Computed values

When the reaction Rh(CH2CHCHCH2)(Cp)* → Rh(Cp)* + CH2CHCHCH2* on Rh(111) precovered with 7.6 CO per nm² (in-plane cell area 1.57 nm²) is calculated with optB88-vdW//rev-vdW-DF2 (remark: the same calculation in rev-vdW-DF2 missed its lab check on clean surfaces' barriers; an adsorbate's ring lies on the surface, and has nearly left its metal; a lower path may have been missed; DFT didn't follow the whole path), the activation barrier from the adsorbed reactant is 0.96 eV.
When the elementary step (CH₃)₂NNH₂* → CH₃N(CH₂)NH₂* + H* on CO-covered Ru(0001) with 9.8 preadsorbed CO per nm² (in-plane cell area 1.02 nm²) is calculated with optB88-vdW//rev-vdW-DF2 (remark: the same calculation in rev-vdW-DF2 missed its lab check on clean surfaces' barriers; the layer rearranges into a higher form than its reference, and a lower one may exist), the activation barrier from the adsorbed reactant is 0.79 eV and the energy of the transition state less that on the clean surface, both relative to the gas is 0.50 eV.
When the reaction MoCp(CO)2(NO)* → MoCp(CO)2* + NO* on Mo(321) precovered with 10.8 O per nm² (1.67 nm² cell) is calculated with r2SCAN+rVV10//rev-vdW-DF2 (remark: the same calculation in rev-vdW-DF2 missed its lab check on clean surfaces' barriers), the activation barrier from the adsorbed reactant is 0.70 eV and the energy of the transition state relative to the gas-phase reactant is -2.94 eV.
When the reaction cyclo[CH2CH2CH2CHCH]* → cyclo[CH2CH2CHCHCH]* + H* on Al-terminated Ni2Al3(10-11) is calculated with optB88-vdW//rev-vdW-DF2 (remark: the same calculation in rev-vdW-DF2 missed its lab check), the activation barrier from the adsorbed reactant is 0.98 eV and the energy of the transition state relative to the gas-phase reactant is -0.74 eV.
When the reaction CH3OH* → CH3O* + H* on Ir(111) precovered with 2.9 CH2CHCH2 per nm² (1.03 nm² cell) is calculated with RPBE//rev-vdW-DF2 (remark: the reactant is unbound in this method, so this means little), the activation barrier from the adsorbed reactant is 0.97 eV.
When the reaction cyclo[C(CH2CH3)(SiI2)CHCHCHCH]* → cyclo[C(CH2CH3)(SiI)CHCHCHCH]* + I* on Co/Si-terminated CoSi2(110) is calculated with RPBE//rev-vdW-DF2 (remark: the top lies below the separated reactants or products), the activation barrier from the adsorbed reactant is -0.09 eV.